| compound | case | method | remark | result |
|---|---|---|---|---|
| wurtzite GaN co-doped with Ca (4.17% of cation sites) and Sn (4.17% of cation sites) | zero stress, single Ga44Ca2Sn2N48 SQS, monodomain state | DFT (PBEsol) | not checked against measurements | second-order elastic constant C11 316 GPa; second-order elastic constant C12 124 GPa; second-order elastic constant C13 96 GPa; second-order elastic constant C33 340 GPa; second-order elastic constant C44 83 GPa |
| polar Pca2₁ phase of Hf0.5Zr0.5O2 with 3.12 cat.% Ca and 6.25 cat.% Ta | stress-free, one Zr15Hf14Ta2CaO64 SQS, monodomain, 1 = long axis, 3 = polarization direction with fluorite as the nonpolar reference | r2SCAN+rVV10 | not checked against measurements | second-order elastic constant C11 383 GPa; second-order elastic constant C22 394 GPa; second-order elastic constant C33 381 GPa; second-order elastic constant C23 128 GPa; second-order elastic constant C13 113 GPa; second-order elastic constant C12 149 GPa |
| polar orthorhombic (Pca21) Hf0.5Zr0.5O2 with Ho on 18.8% of the cation sites and compensating vacancies on 4.69% of the O sites | stress-free, one quasi-random Hf13Zr13Ho6O61 cell, single domain, axis 1 the long one and 3 along the polarization as counted from fluorite | HSE06 hybrid DFT | not checked against measurements; the polar phase is strongly distorted; a more distorted form of the stress-free polar phase is lower | second-order elastic constant C11 313 GPa; second-order elastic constant C22 382 GPa; second-order elastic constant C33 373 GPa; second-order elastic constant C23 128 GPa; second-order elastic constant C13 94 GPa; second-order elastic constant C12 126 GPa |
| polar orthorhombic (Pca21) HfO2 with Al on 6.25% of the cation sites and H on 3.12% of the anion sites | stress-free, one Hf30Al2O62H2 SQS, monodomain, 1 = long axis, 3 = polarization direction with fluorite as the nonpolar reference | r2SCAN+rVV10 | not checked against measurements | second-order elastic constant C11 371 GPa; second-order elastic constant C22 397 GPa; second-order elastic constant C33 385 GPa; second-order elastic constant C23 130 GPa; second-order elastic constant C13 110 GPa; second-order elastic constant C12 143 GPa |